DFT results

Compound	Theory	Remark	Bond dissociation energy at 0 K [eV]
gas-phase dissociation Ga(NH2)(NHtBu)2 → Ga(NHtBu)2 + NH2	PBE0-D3(BJ)//ωB97X-D3(BJ)	not checked against measurements	3.62
reaction MoCl5(NiPr2)(g) → MoCl5(g) + NiPr2(g)	r²SCAN-D4//ωB97X-D3(BJ)	not checked against measurements	1.06